the Sb3Y5 (10-12) surface [P63/mcm] was studied in r2SCAN, where its surface energy equals 0.92 J/m². the ordered Sr0.5Ca3.5Ta6O19 (10-14) surface [R3] was studied in r2SCAN, where its surface energy equals 0.98 J/m². The (100) surface of ZrNbTe4 [C2/m] was studied in r²SCAN+rVV10, where its surface energy equals 0.20 J/m². the Ag2CuPS4 (1 0 1) surface [I-4] was studied in r2SCAN, where its surface energy equals 0.31 J/m².